First-principles data

| Crystal | Case | Theory | Remark | Common logarithm of the defect's diffusion coefficient in cm² s⁻¹, charge state +1, 100 °C | Common logarithm of the defect's diffusion coefficient in cm² s⁻¹, charge state +1, 200 °C | Common logarithm of the defect's diffusion coefficient in cm² s⁻¹, charge state +1, 300 °C | Common logarithm of the defect's diffusion coefficient in cm² s⁻¹, charge state +1, 400 °C |
|---|---|---|---|---|---|---|---|
| H interstitial in amorphous In-Mg-O (In:Mg = 5:1) | mean over samples | r2SCAN + transition-state theory | a learned potential made the glass; the activation energy is too high, to judge by measurements on In-Ga-Zn oxides | -18.1 | -14.6 | -12.3 | -10.8 |